Simulation summary

monolayer MoSSe (S side down) on Td-MoTe2
functional: r2SCAN+rVV10
unrelaxed interfacial cleavage energy: 0.276 J m⁻²
monolayer–substrate separation: 3.392 Å
work function Φ of the contact: 4.639 eV
change in E_vac after adding the 2D layer: -0.541 eV

titanium disulfide/single-layer tin monoxide
functional: r2SCAN+rVV10
unrelaxed interfacial cleavage energy: 0.247 J m⁻²
monolayer–substrate separation: 3.405 Å
work function Φ of the contact: 5.972 eV
change in E_vac after adding the 2D layer: -0.572 eV